Calculated properties

crystal; space group; case; functional; remark; result; experimental value
Na₇ScSe₂; R-3m; -; DFT-r2SCAN; -; calculated band gap 0.00 eV; -
CdZnP₄; C222₁; -; HSEsol; -; formation energy -0.08 eV/atom; -
cubic germanium(II) sulfide; Fm-3m; -; r²SCANh; -; formation energy -0.11 eV/atom; GeS (orthorhombic, Pnma): formation enthalpy -69 kJ/mol
LiAgTiO₃; C2/m; gap: HSE06, wavelength: 589, thickness: 500; r²SCAN with independent particles and HSE06's gap, at 589 nm; -; "refractive index at 589 nm, if that lies below the direct gap 2.46; birefringence at 589 nm, if that lies below the direct gap 0.080"; -
KFeOS; Cmcm; temperature: 300; Boltzmann equation in the hybrid HSE06; without scattering by spins; "mean lattice thermal conductivity in HSE06 at 300 K 2.98 W/(m K); lattice thermal conductivity in its worst direction at 300 K by the Boltzmann equation in HSE06 0.94 W/(m K); ratio of the best direction's lattice thermal conductivity to the worst's at 300 K by the Boltzmann equation in HSE06 5.86"; -
yttrium hexaboride (211) surface; Pm-3m; -; DFT-r2SCAN; -; surface energy 1.85 J/m2; -
MnFeNi2B3; Pnma; (301) surface; DFT-r2SCAN; -; surface energy 2.57 J/m2; -
MgScTe2; Pmma; -; DFT-r2SCAN; -; "spin polarisation of the current, negative for the minority spin 0.00 %; lowest plasma frequency of any direction 2.38 eV; highest plasma frequency of any direction 3.25 eV; resistivity times mean free path 28.8 10⁻¹⁶ Ω m²; resistivity times mean free path, along the best axis 20.5 10⁻¹⁶ Ω m²; resistivity times mean free path, along the worst axis 36.6 10⁻¹⁶ Ω m²"; -